## gaseous SnH2Cl, name: chlorodihydridotin
ωB97X-D3(BJ) results
net Hirshfeld charge on the Sn atom: 0.37 e
Hirshfeld charge on each H atom: -0.07 e
net Hirshfeld charge on the Cl atom: -0.23 e
net Hirshfeld spin population at the Sn site: 0.74
unpaired spin population on each hydrogen from Hirshfeld analysis: 0.09
net Hirshfeld spin population at the Cl site: 0.09

## diamond cubic Si (Fd$\bar{3}$m), chlorine on a lattice site, defects of charge +1, ignoring scattering from mobile carriers
r2SCAN + T-matrix and Boltzmann transport results
remark: this method missed its lab check on dopants that give free carriers; rough, as its electronic state depends on the k-points; rough, as an atom is too loosely held to be harmonic; its structure depends on the supercell's size
lattice contribution to the thermal conductivity at room temperature with 1 × 10¹⁷ defects per cm³: 163 W/mK
lattice thermal conductivity at room temperature for a defect concentration of 1 × 10¹⁸ cm⁻³: 155 W/mK
phononic thermal conductivity at room temperature with 1 × 10¹⁹ defects per cubic centimetre: 120 W/mK
phononic thermal conductivity at room temperature with 1 × 10²⁰ defects per cubic centimeter: 58.4 W/mK

## O vacancy close to the interface of polar 4H-SiC surfaces with nitrided SiO$_{2}$, 3.4 Å into the amorphous SiO2 from interface 2, the C face, (000-1), of 4H-SiC against nitrided SiO2, at a site bonded to 2 Si, Fermi level at the VBM of 4H-SiC, against O2 molecules
r2SCAN meta-GGA results
remark: one site in one model; not checked against measurements
E^f (q = 0): 4.98 eV

## polar Pca2₁ phase of Hf$_{0.5}$Zr$_{0.5}$O$_{2}$ with 3.12 cat.% Ca and compensating vacancies on 1.56% of O sites, film orientation (111), biaxial strain +3%, alloy model: one Zr$_{16}$Hf$_{15}$CaO$_{63}$ SQS, domain state: single, tensor axes: 1 = long axis, 3 = P direction from the fluorite reference
r2SCAN+rVV10 results
clamped-ion term e33^(0): 0.56 C/m2
internal-strain term of e33: -1.83 C/m2
clamped-ion elastic modulus C33: 412 GPa

## Ru (P6$_{3}$/mmc), carbon hopping between interstitial positions, CH$_{4}$/H$_{2}$ atmosphere with 1 bar of each gas, along the fastest direction [001], extrapolated from the dilute regime assuming no compound forms
r2SCAN + harmonic transition-state theory results
remark: this method missed its lab check on diffusivities
log₁₀[Φ/(atoms m⁻¹ s⁻¹)] at 100 °C: -27.0
log₁₀[Φ/(atoms m⁻¹ s⁻¹)] at 400 °C: -2.5
log₁₀[Φ/(atoms m⁻¹ s⁻¹)] at 800 °C: 9.1

## amorphous phase of Y$_{2}$O$_{3}$, reaction Y-O + H2O → Y-OH + H-O of one molecule with one Y-O bond, at one 2.18 Å bond picked as typical, with the attacked Y bonded to 6 O, and the leaving O to 5 Y at angles of 85°, 103°, 118° and 150° to the bond, before the molecule comes
r2SCAN+rVV10 results
remark: a learned potential made the glass
Bader charge on the attacked Y atom: 2.16 e
Bader charge q(O) of the leaving atom: -1.44 e

## gaseous Zr(SiH3)4⁻, doublet, anion of: tetrakis(silyl)zirconium
ωB97X-D3(BJ) results
net Hirshfeld charge on the Zr atom: 0.27 e
Hirshfeld charge on each silyl ligand: -0.32 e
net Hirshfeld spin population at the Zr site: 0.79
Hirshfeld spin population on each silyl ligand: 0.05

## hexagonal CdSe, ruthenium dopant on a cadmium site
HSE06 hybrid DFT results
maximum stable charge state, q$_{max}$: 2 e
lowest stable charge state q: 0.00 e

## rutile-based superlattice of TiO$_{2}$ and ZrO$_{2}$ layered parallel to the (100) plane, period of 3 + 3 cation planes, relaxed to zero stress, P2, referred to the parent rutile axes
DFT (PBEsol) results
remark: not checked against measurements; undoped rutile TiO2 comes out much too soft
mean Ti polar displacement ⟨u$_{a}$⟩: 0.000 Å
average b-axis polar displacement of titanium atoms: 0.000 Å
c component of the average Ti polar displacement: 0.242 Å

## amorphous SiO2 with 4.1 OH per nm², reaction Ru(dmbd)(CO)3 → Ru(dmbd)(CO)2* + CO (Ru(dmbd)(CO)3 = tricarbonyl(2,3-dimethylbutadiene)ruthenium) at a full inhibitor layer of (dimethylamino)trimethylsilane (bound by SiMe3(NMe2) + H* → SiC3H9* + C2H7N; 2.8 per nm²), less one molecule per cell,, 1.45 nm² cell, gas at 10 Pa
transition-state theory on rev-vdW-DF2//r2SCAN+rVV10 results
remark: not checked against measurements; from a constrained structure, not a true saddle; one patch of a glass that a learned potential made; the constraint may raise the top; the slab has a lower form; the true top may be higher; with estimated vibrations
common logarithm of the forward reaction rate coefficient (per second, from the adsorbed state) at 250 °C: -17.5

## WSi$_{2}$ (I4/mmm), off-center H on W's site
LAK + defect scattering theory results
remark: not checked against measurements; only the initial slope, as a whole at.% may add far less; spin-orbit coupling would change it
orientationally averaged specific residual resistivity (dilute limit): 56.8 μΩ cm per at.%

## gas-phase ion-pair formation e⁻ + As(iPr)Cl2 → AsCl2⁻ + iPr⁺ + e⁻
CCSD(T)//ωB97X-D3(BJ) results
remark: not checked against measurements; a ground state's spin is unsure
reaction threshold energy from thermochemistry at 0 K: 8.19 eV